DFT results

Crystal; Symmetry; Functional; Remark; Energy of formation [eV/atom]; lab value
CO4Si; P1; DFT-r2SCAN; -; -1.93; -
η-AuSn4; Ccce; SCAN; doubtful: it includes the strain energy of another functional's geometry; -0.05; AuSn4 (η, Aea2): formation enthalpy -38.7 kJ/mol (273 K)
Ni2Ti13; P-1; r²SCAN+rVV10; doubtful: it includes the strain energy of another functional's geometry; -0.08; -
AgMg6Pt2; P-3m1; SevenNet-0 (machine-learned potential); -; -0.49; -
BaO4SnSr; Cmcm; DFT (LDA); doubtful: it includes the strain energy of another functional's geometry; -2.70; -
Ta2ZnBr2Cl4; C2/m; rev-vdW-DF2; -; -1.02; -
NbPtS2Se2; Pm; r²SCAN+D3(BJ); -; -0.69; -
PtPdTe2Se2; P21/c; rSCAN; doubtful: it includes the strain energy of another functional's geometry; -0.24; -